{"compound": "Pb5S4Se", "space_group": "I4/m", "system": "I substituting for Se, 1 in 4", "method": "MGGAC", "calculated largest gap near EF [eV]": 0.814, "calculated gap between the highest occupied and lowest unoccupied levels [eV]": 0.000}
{"compound": "Sr4Sb2N", "system": "thin (100)-oriented layer, ca. 10 Å thick, in the ordered crystal's own setting, outermost Sb sites occupied by As", "method": "GGA-PBEsol", "DOS within ~0.2 eV of EF [states/eV per atom]": 1.060}
{"compound": "hexagonal potassium bismuthide", "space_group": "P63/mmc", "system": "Se_Bi, 1 in every 6 substituted", "method": "r²SCAN", "lattice parameter a [Å]": 6.146, "cell parameter along the c axis [Å]": 10.96, "⟨d⟩ from the doped site to its 11 NNs [Å]": 3.838, "change in average atomic volume [%]": -0.845}
{"compound": "Tl2PbHfSe4", "space_group": "C2/c", "system": "Tl_Pb⁰, 32 atoms per supercell, pure elements as reference", "method": "rev-vdW-DF2", "remark": "doubtful: it includes the strain energy of another functional's geometry", "formation enthalpy [eV]": 0.90}
{"compound": "Sc6AlN7", "space_group": "C2/m", "method": "HSE", "calculated band gap [eV]": 1.17}
{"compound": "Rh8Sn", "space_group": "I4/mmm", "method": "r2SCAN+SOC", "DOS within ~0.2 eV of EF [states/eV per atom]": 1.510}
{"compound": "TaW3Mo4", "space_group": "Pmmm", "method": "r²SCAN", "lattice parameter a [Å]": 3.174, "b [Å]": 4.489, "cell parameter along the c axis [Å]": 8.969}
{"compound": "Fe7GaN2", "space_group": "Fm-3m", "method": "GGA-PBEsol", "DOS within ~0.4 eV of EF [states/eV per atom]": 1.120, "spin polarization near EF [%]": -14.00, "largest local magnetic moment (spin contribution) [μ_B]": 3.002}
{"compound": "LiCu3MnS4", "space_group": "P-43m", "system": "neutral Li vacancy, 36-atom cell, from the pure elements", "method": "SevenNet-0 (machine-learned potential)", "formation enthalpy [eV]": 1.80}
{"compound": "Ti4MoRh3", "space_group": "P4/mmm", "method": "GGA-PBEsol", "volume [Å³ per atom]": 14.6}
{"compound": "La2Ni2Ag", "space_group": "P4/mbm", "system": "(101) face, 8.5 Å thick", "method": "SevenNet-0 (machine-learned potential)", "specific surface energy [J m-2]": 0.86}
{"compound": "PtAu8Ag6", "space_group": "R-3", "system": "(0001) face, 11.6 Å thick", "method": "HSE", "DOS within ~0.2 eV of EF [states/eV per atom]": 0.233}
{"compound": "Zr3S2Se4", "system": "V_Zr⁰ (next to 4 S and 2 Se) in a sheet, supercell of 27 atoms", "method": "mBEEF", "remark": "doubtful", "VBM depth below vacuum [eV]": 6.68}
{"compound": "BeCN2", "space_group": "I-42d", "system": "Zn_Be, 1 in every 12 substituted", "method": "HSE", "calculated largest gap near EF [eV]": 5.698, "calculated gap between the highest occupied and lowest unoccupied levels [eV]": 5.698}
{"compound": "SrPd2Al", "space_group": "R-3m", "method": "r²SCAN", "DOS within ~0.4 eV of EF [states/eV per atom]": 0.414}
{"compound": "Cs2PdH4", "space_group": "P42/mnm", "method": "r²SCAN", "calculated band gap [eV]": 3.18}
{"compound": "MgRuO4", "space_group": "P2/c", "system": "(001) surface, 7.6 Å film", "method": "HSE", "remark": "doubtful", "calculated band gap [eV]": 0.96}
{"compound": "TaRu5Si4", "space_group": "P4/mmm", "system": "(110) surface, 6.2 Å film", "method": "GGA-PBEsol", "WF [eV]": 4.84}
{"compound": "SnSbAs2", "space_group": "R3m", "system": "Al_Sn, 1 in every 7 substituted", "method": "vdW-DF2", "DOS within ~0.4 eV of EF [states/eV per atom]": 0.486}
{"compound": "TiNb2Ru3", "space_group": "P4/mmm", "system": "(110) face, 6.4 Å thick", "method": "HSE", "WF [eV]": 4.57}
{"compound": "SrIr4Zn8", "space_group": "C2/m", "method": "r2SCAN+SOC", "DOS within ~0.4 eV of EF [states/eV per atom]": 0.403}
{"compound": "MgRu2Sn2", "space_group": "P4/mbm", "system": "(100) surface, 3.7 Å film", "method": "TM", "WF [eV]": 4.40}
{"compound": "Ge3Si", "space_group": "P21/m", "system": "Al_Ge (site 1 of 3), 1 in every 48 substituted", "method": "HSE", "calculated largest gap near EF [eV]": 0.553, "calculated gap between the highest occupied and lowest unoccupied levels [eV]": 0.000}
{"compound": "CaTiSb2", "space_group": "R3m", "system": "(11-20) face, 4.0 Å thick", "method": "GGA-PBEsol", "specific surface energy [J m-2]": 0.68}